Simulation summary

| Formula | Space group | System | Functional | Remark | Result |
|---|---|---|---|---|---|
| MgZnSeS | P3m1 | Al on Mg's site, in the growth that favours it most | r²SCAN with HSE06 band edges | - | defect formation energy E^f for a mid-gap Fermi level -0.87 eV |
| Ti4CaO8 | P-1, no. 2 | point defect Va(Ca)^{0}, at the Ca-rich extreme | r²SCAN+U | - | total magnetic moment change ΔM 0.0 Bohr magnetons |
| Mg3CaSiN4 | I41/a, no. 88 | small electron polaron | DFT (r2SCAN) | no self-trapped carrier was found | stabilisation energy of the self-trapped state 0.00 eV |
| FeMgCuLaO6 | Pc, no. 7 | (010) face, outermost layer O, subsurface O and La | DFT (r2SCAN) | - | local magnetic moment of the topmost Cu atoms 0.03 Bohr magnetons; local magnetic moment of the topmost Fe atoms 2.73 Bohr magnetons |
| theta-Al2O3 | - | Va(Al)-Hf(Al) | hybrid DFT (HSE06) | v_Al(-3) may not be converged | Eb for EF = Ev + Eg/2 (energy cost of separating the pair) 1.65 eV; Eb for n-type limit, EF = Ec (energy cost of separating the pair) -0.01 eV |
| LaGa0.375Ti0.625O3 | Pnma, no. 62 | random mixed crystal | r²SCAN+U | - | heat of mixing 6.2 meV per atom; regular solution parameter Ω 0.133 eV per shared site; ρ_calc 6.54 g/cm3; (V − V_Vegard)/V_Vegard 0.3 % |
| Ta3Ga2 | P4/mbm | neutral Ta vacancy, site 4h at 0.18 0.68 0.5, Ta-rich | DFT (r2SCAN) | - | unrelaxed E_form 3.79 eV; total magnetic moment change ΔM 0.0 Bohr magnetons |
| Pd2GdSi | Pnma, no. 62 | (100) face, outermost layer Gd, subsurface Si | DFT (r2SCAN) | - | vacuum work function 2.85 eV |
| Nb5Ta4Zr | P4/mmm, no. 123 | (101) face, outermost layer TaNb, subsurface TaNb and ZrNb | DFT (r2SCAN) | - | vacuum work function 3.74 eV |
| Fe8Ba6S15 | I4/m, no. 87 | (110) face, outermost layer a half layer of Ba2S, subsurface S, from the bulk band edges | hybrid DFT (HSE06) | - | electron affinity 2.70 eV |
| Sr4NiO6 | R-3c | - | r²SCAN+U | - | formation energy per atom -2.50 eV atom⁻¹ |
| Ni3Ge | I4/mmm, no. 139 | (001) face, outermost layer 2 Ni, subsurface NiGe | DFT (r2SCAN) | - | vacuum work function 4.90 eV |